Interstitial cobalt in m-HfO2 (total magnetic moment 2 μB for q = +1 and 1 μB for q = 0, metastable configuration at q = +1) was studied in r2SCAN (remark: such barriers missed their lab check, and real ones can be far lower), where its classical capture barrier from the configuration-coordinate curves (electron capture at charge +1) equals 0.00 eV and its Marcus capture barrier (electron capture at charge +1) equals 0.00 eV.